Calculations on the initial uptake of MoCl5 after the inhibitor trimethoxy(propyl)silane (100 Pa; a full layer wherever it stays) on bare TiN(100) versus amorphous SiO2 with 4.1 OH per nm² (precursor at 10 Pa) with transition-state theory on r²SCAN+rVV10 (no better than guessing on published processes) (remark: this method missed its lab check on sticking probabilities; first steps on ideal surfaces, not a film's selectivity; one patch of a glass that a learned potential made; the slab has a lower form; this approach missed its lab check on selectivity; uptake on SiO2 may be too low; uptake on TiN(100) may be too high) yield a log10 of the uptake rate ratio, TiN(100) versus SiO<sub>2</sub>, 250 °C of 1.0, a log10 of the uptake rate ratio, TiN(100) versus SiO<sub>2</sub>, 400 °C of 1.8 and a log10 of the uptake rate ratio, TiN(100) versus SiO<sub>2</sub>, 550 °C of 2.2.